Computed values

compound  space group  theory  result  measured
vanadia  Pnma  r2SCAN+rVV10  mass per unit volume 3.49 g cm⁻³; cohesive energy 5.91 eV/atom  V2O5 (Pmmn): density 3.35 g/cm³ (298 K), cohesive energy 5.6292 eV per atom (0 K)
Ba2MnO3  C2/c  DFT-r2SCAN  mass per unit volume 6.00 g cm⁻³; energy above the convex hull of competing phases -11 meV atom⁻¹; cohesive energy 5.19 eV/atom  -
Co16Si15P  Fm-3m  DFT-r2SCAN  mass per unit volume 6.83 g cm⁻³; energy above the convex hull of competing phases 194 meV atom⁻¹; cohesive energy 4.95 eV/atom; density of states at the Fermi level 0.21 per eV per atom  -
Zr4Ni3Ir  Pmm2  DFT-r2SCAN  mass per unit volume 8.90 g cm⁻³; energy above the convex hull of competing phases 9 meV atom⁻¹; cohesive energy 6.06 eV/atom; density of states at the Fermi level 0.67 per eV per atom  -
ZnAl10O16  R3m  DFT-r2SCAN  mass per unit volume 3.93 g cm⁻³; energy above the convex hull of competing phases 29 meV atom⁻¹; cohesive energy 6.24 eV/atom  -
Ba2DyV3O11  P21/c  DFT-r2SCAN  mass per unit volume 4.97 g cm⁻³; energy above the convex hull of competing phases 9 meV atom⁻¹  -
Ta7S12  C2/m  r2SCAN+D4  mass per unit volume 7.72 g cm⁻³; energy above the convex hull of competing phases 16 meV atom⁻¹; density of states at the Fermi level 0.39 per eV per atom  -
Tm4N3Se  R-3m  DFT-HSE06  mass per unit volume 10.63 g cm⁻³; energy above the convex hull of competing phases 31 meV atom⁻¹  -